Calculated properties

When the (100) facet of MgO4Zn3 (I4/mmm, No. 139) (6.4 Å film) is calculated with PBEsol, the E_vac − E_CBM is 3.80 eV. We ran PBEsol on the (10-10) surface of Fr2ThI6 (P-3m1) (14.5 Å film) and found that its E_vac − E_CBM is 2.41 eV. We ran r2SCAN on a sheet of CuF3 and found that its E_vac − E_CBM is 8.41 eV. We ran r2SCAN on the (100) facet of GeO8SrV2 (C2/m, No. 12) (8.4 Å film) and found that its E_vac − E_CBM is 5.48 eV. When the (100) facet of AcNaPb2S4 (I4/mmm, No. 139) (8.9 Å film) is calculated with PBEsol, the E_vac − E_CBM is 3.28 eV. We ran PBEsol on the (010) facet of Pb2S3Sn (Pmmn, No. 59) (12.4 Å film) and found that its E_vac − E_CBM is 3.17 eV. We ran HSE06 on the (100) surface of K3H2F (Immm) (7.7 Å film) and found that its E_vac − E_CBM is 0.66 eV. We ran LDA on the (010) facet of Se6SnSr5 (C2/m, No. 12) (13.1 Å film) and found that its E_vac − E_CBM is 1.43 eV. We ran r²SCAN+SOC on the (001) surface of Sr2NbN3 (C2/c) (18.7 Å film) and found that its E_vac − E_CBM is 1.82 eV. We ran HSEsol on a neutral Ge vacancy (VGe) in a sheet of AlGeTe3 (40-atom cell) (remark: doubtful) and found that its E_vac − E_CBM is 5.60 eV. When the (11-20) facet of CsIO6Ti (P312, No. 149) (10.4 Å film) is calculated with PBEsol, the E_vac − E_CBM is 5.47 eV. We ran rev-vdW-DF2 on a free-standing 2D crystal of GaInSe2 (P3m1, No. 156) (3 layers) (remark: doubtful) and found that its E_vac − E_CBM is 4.82 eV. We ran r2SCAN on the (110) facet of Al2SSe2 (Imm2, No. 44) (10.8 Å film) and found that its E_vac − E_CBM is 3.87 eV. When the (010) facet of Al2In3NP4 (Cm, No. 8) (5.9 Å film) is calculated with r2SCAN, the E_vac − E_CBM is 4.41 eV. We ran SG4 on the (100) surface of Ca2SnO4 (Pbam) (5.7 Å film) and found that its E_vac − E_CBM is 3.34 eV. When the (110) facet of Ag2BrCl (I-42d, No. 122) (10.6 Å film) is calculated with MS2, the E_vac − E_CBM is 4.63 eV.